compound  symmetry  observed  theory  result
Ge₃Ir₂Te₃  R3̄  -  r2SCAN meta-GGA  density 8.95 g/cm³; energy above competing phases -44 meV/atom; cohesive energy 4.49 eV/atom
Rb₂Sn(OH)₆  R3̄  -  r2SCAN+rVV10  density 3.93 g/cm³; energy above competing phases -29 meV/atom; cohesive energy 3.90 eV/atom
YSnGe  Cmcm  -  r2SCAN+rVV10  density 6.59 g/cm³; energy above competing phases -12 meV/atom; cohesive energy 4.68 eV/atom; states at Fermi level 0.40 per eV per atom
B3 CaSe  -  CaSe (Fm-3m): cohesive energy = 191 kcal/mol (298 K); CaSe (cubic, Fm-3m): density = 3.8 g/cm³ (298 K)  r2SCAN meta-GGA  density 2.80 g/cm³; energy above competing phases 307 meV/atom; cohesive energy 4.32 eV/atom
Y₁₂Cu₅In  Immm  -  r2SCAN meta-GGA  density 5.32 g/cm³; energy above competing phases 10 meV/atom; cohesive energy 4.19 eV/atom; states at Fermi level 0.70 per eV per atom
NiPd₂Te₂  Ibam  -  r2SCAN+rVV10  density 9.53 g/cm³; energy above competing phases 3 meV/atom; cohesive energy 4.07 eV/atom; states at Fermi level 0.54 per eV per atom
ScZrOsIr  F4̄3m  -  r2SCAN meta-GGA  density 12.60 g/cm³; cohesive energy 7.08 eV/atom; states at Fermi level 0.17 per eV per atom
CdC4O4  I4/mcm  -  r2SCAN meta-GGA  density 3.83 g/cm³; energy above competing phases 409 meV/atom; cohesive energy 5.42 eV/atom
BaAg2Zn3  Cmcm  -  r2SCAN meta-GGA  density 7.08 g/cm³; energy above competing phases 34 meV/atom; cohesive energy 2.23 eV/atom; states at Fermi level 0.46 per eV per atom
ZrCoBi  F4̄3m  -  r2SCAN+rVV10  density 10.18 g/cm³; energy above competing phases -86 meV/atom; cohesive energy 4.91 eV/atom
K₂Cd₃Te₄  Pnma  K2Cd3Te4 (orthorhombic): density = 4.93 g/cm³ (193 K, X-ray density)  r2SCAN+rVV10  density 4.93 g/cm³; energy above competing phases -4 meV/atom; cohesive energy 2.57 eV/atom
Ca₃MgTe₄  Cmmm  -  r2SCAN+rVV10  density 4.46 g/cm³; energy above competing phases 30 meV/atom; cohesive energy 3.98 eV/atom
zinc blende GaN  F4̄3m  density = 6.095 g/cm³ (zincblende); GaN (P63mc): cohesive energy = 4.48 eV per atom (printed per chemical bond, four bonds per atom pair)  r2SCAN meta-GGA  density 6.11 g/cm³; energy above competing phases 7 meV/atom; cohesive energy 4.46 eV/atom
scheelite-type ErVO₄  -  -  r2SCAN meta-GGA  density 6.80 g/cm³; energy above competing phases 23 meV/atom
kyawthuite (BiSbO4)  C2/c  -  r2SCAN meta-GGA  density 8.31 g/cm³; energy above competing phases -73 meV/atom; cohesive energy 4.21 eV/atom
layered Li₂Ti₃O₇  -  -  r2SCAN meta-GGA  density 3.43 g/cm³; energy above competing phases 20 meV/atom; cohesive energy 6.17 eV/atom
Ba₃Si₄P₆  P2₁/m  -  r2SCAN meta-GGA  density 3.72 g/cm³; energy above competing phases -2 meV/atom; cohesive energy 4.29 eV/atom
Zr2MoPd  P4/mmm  -  r2SCAN meta-GGA  density 8.62 g/cm³; energy above competing phases -6 meV/atom; cohesive energy 5.69 eV/atom; states at Fermi level 0.61 per eV per atom
gamma′-Fe4N  Pm-3m  density = 7212 kg/m³, or 7.212 g/cm³ (E2_1 cubic)  r2SCAN meta-GGA  density 7.24 g/cm³; energy above competing phases 21 meV/atom; cohesive energy 4.75 eV/atom; states at Fermi level 0.48 per eV per atom
Hf₂Zr₂C₃O  C2/m  -  r2SCAN meta-GGA  density 9.77 g/cm³; energy above competing phases 14 meV/atom; cohesive energy 7.77 eV/atom; states at Fermi level 0.24 per eV per atom
Zn₄Ge₂O₇(O₃)  Imm2  -  r2SCAN meta-GGA  density 4.09 g/cm³; energy above competing phases 146 meV/atom; cohesive energy 4.02 eV/atom
glaserite K₃Na(SO₄)₂  -  density = 2.697 g/cm³ (glaserite)  r2SCAN+rVV10  density 2.80 g/cm³; energy above competing phases -6 meV/atom; cohesive energy 4.43 eV/atom
Cu₂SiTe₂Se  Imm2  -  r2SCAN+rVV10  density 5.68 g/cm³; energy above competing phases 65 meV/atom; cohesive energy 3.61 eV/atom; states at Fermi level 0.15 per eV per atom
BaY2NiO5  Immm  -  r2SCAN meta-GGA  density 6.15 g/cm³; energy above competing phases 12 meV/atom; cohesive energy 6.29 eV/atom